Computed values

At the r²SCAN+rVV10 level, the reaction Nb-O + NH3 → Nb-NH2 + H-O of one molecule with one Nb-O bond in Nb$_2$O$_5$ (amorphous) (at one 2 Å bond picked as typical, with the attacked Nb bonded to 6 O, and the leaving O to 2 Nb at an angle of 148° to the bond, with the molecule beside it, before it reacts) (remark: a learned potential made the glass; other bonds change too) shows an interatomic distance from the attacked Nb center to the leaving-group O of 1.98 Å, a Nb(attacked)–N(molecule) distance of 4.91 Å, a distance of the transferred hydrogen atom from the molecule's nitrogen atom of 1.02 Å and a distance d(O–H) between the leaving and transferred atoms of 5.03 Å.